Computed values

formula  symmetry  system  functional  mean Fermi velocity [×10⁵ m/s]
AlScAg$_2$  Fm$\bar{3}$m, No. 225  DFT-r2SCAN optimised crystal structure  hybrid DFT (HSE06)  7.73
PtSn4-type Sn$_4$Ir  -  r2SCAN-optimized geometry with lattice parameters c < a < b  DFT-PBEsol  7.20
TiAl2  I41/amd  r2SCAN structure  DFT (r2SCAN)  4.88
Cu$_2$MgLa$_2$  P4/mbm, No. 127  DFT-r2SCAN optimised crystal structure  DFT (r2SCAN)  3.66